Simulation summary

Cs2IF [P4/mmm] by r²SCAN (remark: doubtful: the cell and its end members may not have kept one structure) → formation energy referenced to the Fm-3m phases of CsF and CsI 253.0 meV atom⁻¹